First-principles data

crystal, case, functional, remark, "lower bound on log10 of the ratio of uptake rates, Mo(110) to ZrO₂, at 400 °C", "lower bound on log10 of the ratio of uptake rates, Mo(110) to ZrO₂, at 550 °C", upper limit of log10 of the uptake rate on Mo(110) over that on ZrO₂ at 400 °C, upper limit of log10 of the uptake rate on Mo(110) over that on ZrO₂ at 550 °C
"bare Mo(110) versus hydroxylated monoclinic ZrO2(-111), with 4.5 bridging OH per nm²", "initial uptake of MoCl5 after the inhibitor pyridine (100 Pa; a full layer wherever it stays), precursor at 10 Pa", transition-state theory on rev-vdW-DF2//r2SCAN+rVV10 (no better than guessing on published processes), "this method missed its lab check on sticking probabilities; first steps on ideal surfaces, not a film's selectivity; the limits are for a further step that takes 1 s or no time; this approach missed its lab check on selectivity; uptake on Mo(110) may be too high; uptake on ZrO2 may be too high", -6.6, -8.6, 0.0, 0.0